Simulation summary

Q: What does r2SCAN+rVV10 give for the etch step (*N)2Si(OH)2 + H2O(g) + H2O(g) → (*N)Si(OH)3 + *NH + H2O(g) (H2O breaking the Si-N back bond, with a second H2O as the proton's relay; once the site has reacted with 1 H2O) on amorphous Si3N4 with 4.3 NH2 and 4.3 NH per nm² (at the Si that starts bonded to O at 1.65, O at 1.66, N at 1.74 and N at 1.74 Å, whose 1.74 Å bond breaks, 1.16 nm² cell) (remark: one patch of a glass that a learned potential made; one site of one small amorphous model; the surface is metastable, as it has a lower form)?
A: The highest occupied level of the slab (before the step, relative to vacuum) is -4.53 eV and the lowest unoccupied level of the slab (before the step, relative to vacuum) is -0.81 eV.